Simulation summary

| formula | symmetry | case | theory | remark | result |
|---|---|---|---|---|---|
| amorphous In-Ga-Zn oxide (In:Ga:Zn = 2:1:1) | - | O atom (bonded to 2 In and 2 Zn at 1.97 to 2.32 Å), defect-free, quenched sample 3 | HSE06 on r²SCAN geometries | such values missed their lab check; a learned potential made the glass | nuclear quadrupole coupling constant C_Q of ¹⁷O 1.37 MHz |
| WSi₂ | I4/mmm, #139 | C11b structure, in uniaxial strain normal to (100), lateral lattice held | DFT (PBEsol) | - | true stress σ at a tensile strain of 1.2% 5.16 GPa; true stress σ at a tensile strain of 3% 12.2 GPa; true stress σ at a tensile strain of 6% 22.1 GPa; true stress σ at a tensile strain of 9% 30.1 GPa; true stress σ at a tensile strain of 12% 36.5 GPa; true stress σ at a tensile strain of 15% 41.2 GPa |
| gaseous HfCpCl | - | name: chloro(cyclopentadienyl)hafnium | ωB97X-D3(BJ) | a ground state's spin is unsure | ZPVE 2.310 eV |
| gas-phase reaction AlCl2(OEt) → AlCl2(OH) + C2H4 | - | - | transition-state theory on ωB97M-V//PBE0-D3(BJ) | not checked against measurements | base-10 logarithm of the high-pressure limiting rate constant (in s⁻¹) at 200 °C -15.6; base-10 logarithm of the high-pressure limiting rate constant (in s⁻¹) at 300 °C -10.6; base-10 logarithm of the high-pressure limiting rate constant (in s⁻¹) at 400 °C -7.0 |